First-principles data

| Crystal | Space group | System | Method | Remark | Result |
|---|---|---|---|---|---|
| one extra Zn atom in phosphosilicate glass whose P:Si atomic ratio is 1:8 | - | in the 0 charge state, mean over the most stable site of each cell | r2SCAN+rVV10 on r2SCAN geometries | not checked against measurements; the glass is a bond-switching model | solution energy relative to bulk Zn 1.07 eV; solution energy (atomic Zn reference) -0.62 eV |
| trigonal tantalum hemicarbide | P-3m1 | Co replacing C (CoC), chemical potentials bounded by the elemental phases or spontaneous vacancy formation, competing compounds not considered | optB86b-vdW on r2SCAN geometries | not checked against measurements | dissolution energy of Co from bulk Co (Ta-rich) 3.62 eV; dissolution energy of Co from bulk Co (C-rich) 5.61 eV |
| single Bi impurity in OSG (SiCOH) with a CH3/Si ratio of 1 | - | total charge +2, EF halfway between the band edges, sample mean over cells with the metal at each cell's lowest-energy site | DD-PBE0 on r2SCAN geometries | not checked against measurements; the glass is a bond-switching model | solution energy (atomic Bi reference) 2.85 eV |
| amorphous Si4O5N2 | - | one Xe atom, at one cell's lowest site, centred 2.83 Å from the nearest atom of the undisturbed glass, closest contact Xe to O 3.00 Å | rev-vdW-DF2 on r2SCAN+rVV10 geometries | not checked against measurements; a learned potential made the glass | ΔE_sol (free gas → dissolved state, negative if exothermic) 0.48 eV |
| cubic titanium mononitride | Fm-3m | Pt replacing N (PtN) | optB86b-vdW on r2SCAN geometries | not checked against measurements | E_sol(Pt) vs. bulk Pt and N2 6.94 eV |
| Ti2N | P42/mnm | interstitial F, most stable site, F next to 6 Ti and 2 N, F taken from F2 gas | r2SCAN+rVV10 on rescaled r2SCAN geometries | not checked against measurements | solution energy without ZPE correction -2.98 eV; heat of solution with the ZPE correction calculated in r2SCAN -2.96 eV |
| fluorosilicate glass (SiOF) with 7% F (modelled as Si36F8O68) | - | one Cl2 molecule, at one cell's lowest site, centred 2.8 Å from the nearest atom of the undisturbed glass, closest contact Cl to O 2.82 Å | r2SCAN on r2SCAN+rVV10 geometries | not checked against measurements; the glass is a bond-switching model | ΔE_sol (free gas → dissolved state, negative if exothermic) -0.02 eV |
| single interstitial Cu atom in a-SrTiO3 | - | total charge +1, EF halfway between the band edges, sample mean over cells with the metal at each cell's lowest-energy site | HSE06 on r2SCAN geometries | not checked against measurements; a learned potential made the glass | solution energy (atomic Cu reference) -2.89 eV |
| cubic tungsten mononitride | Pm-3m | Cu replacing W (CuW) | PBEsol on r2SCAN geometries | not checked against measurements | defect formation energy of dissolved Cu, chemical potentials fixed by bulk Cu and bulk W 3.21 eV |
| hexagonal rhenium | P63/mmc | Ni substitutional (NiRe) | RPBE on r2SCAN geometries | not checked against measurements | solution energy of Ni relative to bulk Ni 0.01 eV |
| single interstitial Cu atom in a-ZnSnO3 | - | total charge +1, EF halfway between the band edges, sample mean over cells with the metal at each cell's lowest-energy site | r2SCAN | not checked against measurements; a learned potential made the glass | solution energy relative to bulk Cu -0.27 eV; solution energy (atomic Cu reference) -4.17 eV |
| single interstitial Na atom in a-SrTiO3 | - | total charge +1, EF halfway between the band edges, sample mean over cells with the metal at each cell's lowest-energy site | r2SCAN | not checked against measurements; a learned potential made the glass | solution energy relative to bulk Na -1.90 eV; solution energy (atomic Na reference) -2.98 eV |
| TiAlN2 | I41/amd | H trapped at a vacancy of N, H next to 3 Ti and 3 Al, including the vacancy's formation, H taken from H2 gas, removed N referred to the pure element | r2SCAN+rVV10 on rescaled r2SCAN geometries | not checked against measurements | solution energy without ZPE correction 4.32 eV; heat of solution with the ZPE correction calculated in r2SCAN 4.34 eV |
| phosphosilicate glass (PSG) with P:Si = 1:8 (Si32P4O74 model) | - | one H2 molecule, min.-energy site, 1 cell, d(center–nearest atom) = 3.02 Å in pristine glass, min. contact d(H···O) = 2.79 Å | r2SCAN+rVV10 | not checked against measurements; the glass is a bond-switching model | ΔE_sol (free gas → dissolved state, negative if exothermic) -0.14 eV; zero-point energy correction to the solution energy 0.05 eV |
| cubic IrAl | Pm-3m | one N atom captured by the Ir monovacancy, N adjacent to 4 Al and 1 Ir, including the cost of creating the Ir vacancy, relative to gas-phase N2 and pure iridium | RPBE on rescaled r2SCAN geometries | not checked against measurements; the real crystal is probably full of vacancies, unlike this ideal one | solution energy without ZPE correction 1.76 eV; heat of solution with the ZPE correction calculated in r2SCAN 1.79 eV |
| cubic scandium trialuminide | Pm-3m | La replacing Sc (LaSc), chemical potentials bounded by the elemental phases or spontaneous vacancy formation, competing compounds not considered | RPBE on r2SCAN geometries | not checked against measurements | dissolution energy of La from bulk La (Al-rich) -0.68 eV; dissolution energy of La from bulk La (Sc-rich) 1.07 eV |
| cubic nickel monoaluminide | Pm-3m | Zn replacing Ni (ZnNi) | optB86b-vdW on r2SCAN geometries | not checked against measurements | defect formation energy of dissolved Zn, chemical potentials fixed by bulk Zn and bulk Ni 1.45 eV |
| single interstitial K atom in a-MgSiO3 | - | total charge +1, EF halfway between the band edges, sample mean over cells with the metal at each cell's lowest-energy site | r2SCAN | not checked against measurements; a learned potential made the glass; the glass settled further in some cells | solution energy relative to bulk K -2.32 eV; solution energy (atomic K reference) -3.17 eV |
| amorphous-phase HfSiO4 | - | one N2 molecule, min.-energy site, 1 cell, d(center–nearest atom) = 2.97 Å in pristine glass, min. contact d(N···Hf) = 2.65 Å | rev-vdW-DF2 on r2SCAN+rVV10 geometries | not checked against measurements; a learned potential made the glass | ΔE_sol (free gas → dissolved state, negative if exothermic) -0.28 eV |
| cubic cobalt disilicide | Fm-3m | Cu replacing Si (CuSi), chemical potentials bounded by the elemental phases or spontaneous vacancy formation, competing compounds not considered | RPBE on r2SCAN geometries | not checked against measurements | dissolution energy of Cu from bulk Cu (Co-rich) 0.85 eV; dissolution energy of Cu from bulk Cu (Si-rich) 1.47 eV |
| TiSi2 | Fddd | B trapped at a vacancy of Si, B next to 3 Si and 3 Ti, including the vacancy's formation, B taken from α-rhombohedral B, removed Si referred to the pure element | r2SCAN | not checked against measurements | solution energy without ZPE correction 1.79 eV |
| interstitial Pb in a-SiCN:H with 39 at.% H | - | in the 0 charge state, mean over the most stable site of each cell | r2SCAN | not checked against measurements; the glass is a bond-switching model | solution energy relative to bulk Pb 1.22 eV; solution energy (atomic Pb reference) -1.59 eV |
| organosilicate glass (SiCOH) with one methyl group to three Si (modelled as Si30C10O55H30) | - | one H2O molecule, at one cell's lowest site, centred 2.47 Å from the nearest atom of the undisturbed glass, closest contact H to O 1.90 Å | r2SCAN on r2SCAN+rVV10 geometries | not checked against measurements; the glass is a bond-switching model | ΔE_sol (free gas → dissolved state, negative if exothermic) -0.34 eV |
| threefold-coordinated (sp²) amorphous BN | - | one N2 molecule, min.-energy site, 1 cell, d(center–nearest atom) = 3.23 Å in pristine glass, min. contact d(N···B) = 3.07 Å | r2SCAN on r2SCAN+rVV10 geometries | not checked against measurements; the glass is a bond-switching model; for the intact gas, which may also react with the glass | ΔE_sol (free gas → dissolved state, negative if exothermic) -0.11 eV |
| orthorhombic nickel monosilicide | Pnma | Al interstitial defect (Al_i) | PBEsol on r2SCAN geometries | not checked against measurements; it pushes an atom of Ni off its site | solution energy of Al relative to bulk Al 2.21 eV |
| low-density amorphous form of SiO2 | - | one H2 molecule, min.-energy site, 1 cell, d(center–nearest atom) = 3.11 Å in pristine glass, min. contact d(H···O) = 2.87 Å | r2SCAN+rVV10 | not checked against measurements; the glass is a bond-switching model | ΔE_sol (free gas → dissolved state, negative if exothermic) -0.12 eV; zero-point energy correction to the solution energy 0.05 eV |
| added Ni atom in a-SiN:H (H content 20 at.%) | - | total charge +2, EF halfway between the band edges, sample mean over cells with the metal at each cell's lowest-energy site | r2SCAN | not checked against measurements; the glass is a bond-switching model; the guest binds to a flaw of the glass in some cells | solution energy relative to bulk Ni 3.10 eV; solution energy (atomic Ni reference) -1.49 eV |
| an extra Ru atom in amorphous Ga2O3 | - | charge -1, Fermi level at mid-gap, mean over cells' lowest sites | PBEsol on r2SCAN geometries | not checked against measurements; a learned potential made the glass; charge or spin leaves the guest in some cells; this method may prefer other sites | solution energy relative to bulk Ru 4.05 eV; solution energy (atomic Ru reference) -3.72 eV |
| single interstitial Ag atom in a-Na2Si2O5 | - | total charge +1, EF halfway between the band edges, sample mean over cells with the metal at each cell's lowest-energy site | DD-PBE0 on r2SCAN geometries | not checked against measurements; a learned potential made the glass | solution energy (atomic Ag reference) -1.62 eV |
| hexagonal vanadium mononitride | P-6m2 | Co replacing vanadium (Co_V), chemical potentials bounded by the elemental phases or spontaneous vacancy formation, competing compounds not considered | RPBE on r2SCAN geometries | not checked against measurements | dissolution energy of Co from bulk Co (V-rich) 3.30 eV; dissolution energy of Co from bulk Co (N-rich) 1.36 eV |
| CoSi | P213 | interstitial F, most stable site, F next to 2 Si and 2 Co, F taken from F2 gas | r2SCAN | not checked against measurements | solution energy without ZPE correction 2.86 eV; ZPE-corrected solution energy 2.91 eV |
| a-SiO2 (1 OH per 6 Si, Si36O75H6 supercell) | - | one NH3 molecule, min.-energy site, 1 cell, d(center–nearest atom) = 2.26 Å in pristine glass, min. contact d(N···H) = 1.55 Å | PBE0-D3(BJ) on r2SCAN+rVV10 geometries | not checked against measurements; the glass is a bond-switching model | ΔE_sol (free gas → dissolved state, negative if exothermic) -0.88 eV |